First-principles data

TiNH [F-43m, No. 216]; rev-vdW-DF2 (remark: without LO-TO splitting); top zone-centre optical mode 1125 cm⁻¹